DFT results

According to HISS, V_O–H complex near the a-HfO2/a-SiO2 interface, model 2 (1.0 Å into the amorphous HfO2 from interface 1) (remark: one site in one model; a lower structure may be missing; the passivant doesn't stay bonded at the defect; its depth differs with its charge; not checked against measurements) has an energy released on binding a free H atom, with the defect in charge state +2 both before and after of 1.71 eV. According to HISS, P on Si's site with added H near the interface of pseudomorphic Si0.5Ge0.5 on Si(001) (3.4 Å into the Si from interface 1) (remark: one site in one model; not checked against measurements) has an energy released on binding a free H atom, with the defect in charge state +1 both before and after of 0.58 eV. According to HSE06, near-interface C_O with added H in a-SiO2/a-InGaZnO4 (model 2) (1.7 Å into the amorphous SiO2 from interface 1) (remark: one site in one model; includes a wider rearrangement of the stack; an unsure charge correction; the passivant doesn't stay bonded at the defect; not checked against measurements) has an energy released on binding a free H atom, with the defect in charge state +4 both before and after of 2.75 eV and an energy released on binding a free H atom, with the defect in charge state +3 both before and after of 2.73 eV. At the HISS level, the H-decorated V_S near the interface between amorphous HfO2 and monolayer MoS2 (1.5 Å into the monolayer MoS2 from interface 1) (remark: one site in one model; the passivant doesn't stay bonded at the defect; a broken-symmetry spin state; its depth differs with its charge; not checked against measurements) shows an energy released on binding a free H atom, with the defect in charge state 0 both before and after of 4.03 eV, an energy to remove the bound H as a free atom, with E_F at mid-gap in monolayer MoS2 of 4.03 eV and a binding energy (positive if bound) relative to a free H atom, Fermi level at the CBM of monolayer MoS2 of 2.84 eV. According to HSE06, H-containing N_Si complex near the SiO2/Si(001) interface (model no. 2) (0.8 Å into the amorphous SiO2 from interface 1) (remark: one site in one model; includes a wider rearrangement of the stack; not checked against measurements) has an energy released on binding a free H atom, with the defect in charge state -1 both before and after of 1.22 eV. At the r2SCAN level, Sn on Ga's site with added H near the interface of amorphous Al2O3 on β-Ga2O3(-201) (2.3 Å into the β-Ga2O3 from interface 1) (remark: one site in one model; its depth differs with its charge; not checked against measurements) shows a binding energy (positive if bound) relative to a free H atom (Fermi level at the VBM of β-Ga2O3) of 4.16 eV, a binding energy (positive if bound) relative to a free H atom (Fermi level at mid-gap of β-Ga2O3) of 2.65 eV and a binding energy (positive if bound) relative to a free H atom (Fermi level at the CBM of β-Ga2O3) of 1.14 eV. At the HISS level, an N dangling bond (backed by two Si) with added H near the interface of Si3N4 on the polar faces of Al0.25Ga0.75N (3.3 Å into the amorphous Si3N4 from interface 1, the metal face, (0001), of Al0.25Ga0.75N against Si3N4) (remark: one site in one model; a lower structure may be missing; not checked against measurements) shows an energy released on binding a free H atom, with the defect in charge state 0 both before and after of 4.87 eV and a binding energy relative to an isolated H atom (positive if bound) with the Fermi level at the valence band maximum of Al0.25Ga0.75N of 4.38 eV. According to HISS, a C dangling bond (backed by three Si, a C adatom on the hollow site) with added H near the interface of SiO2 on the polar faces of 4H-SiC (model 3) (0.4 Å into the amorphous SiO2 from interface 1, the Si face, (0001), of 4H-SiC against SiO2) (remark: one site in one model; a lower structure may be missing; the same calculation in HSE06 missed its lab check) has an energy released on binding a free H atom, with the defect in charge state 0 both before and after of 4.75 eV, an energy released on binding a free H atom, with the defect in charge state -1 both before and after of 3.42 eV, an energy required to remove the bound H as a free atom when the Fermi level lies at the 4H-SiC valence band maximum (VBM) of 4.45 eV, an E_bind(H) (isolated-atom reference, exothermic positive, E_F at midgap of 4H-SiC) of 4.75 eV and a binding energy relative to an isolated H atom with the Fermi level at the conduction band minimum of 4H-SiC (positive = bound) of 3.68 eV. At the HSE06 level, N on O's site with added H near the interface of amorphous Al2O3 on amorphous InGaZnO4 (0.6 Å into the amorphous InGaZnO4 from interface 2) (remark: one site in one model; includes a wider rearrangement of the stack; an unsure charge correction; the passivant doesn't stay bonded at the defect; not checked against measurements) shows an energy released on binding a free H atom, with the defect in charge state +3 both before and after of 3.78 eV and an energy released on binding a free H atom, with the defect in charge state +2 both before and after of 4.51 eV. At the HSE06 level, an O vacancy with added H near the interface of amorphous Al2O3 on amorphous SiO2 (1.2 Å into the amorphous Al2O3 from interface 2) (remark: one site in one model; a lower structure may be missing; not checked against measurements) shows an energy required to remove the H atom to a free atom, with the Fermi level at midgap of amorphous Al2O3 of 2.56 eV. According to HISS, a Si vacancy with added H near the interface of HfO2/SiO2 on Si0.75Ge0.25(001) strained to Si (3.1 Å into the Si0.75Ge0.25 from interface 1, the upper (001) face of Si0.75Ge0.25 against SiO2) (remark: one site in one model; not checked against measurements) has an energy released on binding a free H atom, with the defect in charge state +1 both before and after of 3.45 eV, an energy released on binding a free H atom, with the defect in charge state 0 both before and after of 3.57 eV and a binding energy relative to an isolated H atom (positive if bound) with the Fermi level at the valence band maximum of Si0.75Ge0.25 of 3.46 eV. At the r2SCAN level, V_O + H near the interface of a-La2O3 on a-SiO2 (1.8 Å into the amorphous La2O3 from interface 1) (remark: one site in one model; the defect moves or rebonds away from this site; a lower structure may be missing; the passivant doesn't stay bonded at the defect; a nearby site is lower; a lower state of another sort isn't counted; includes a wider rearrangement of the stack; an unsure charge correction; not checked against measurements) shows an energy released on binding a free H atom, with the defect in charge state +2 both before and after of 1.08 eV.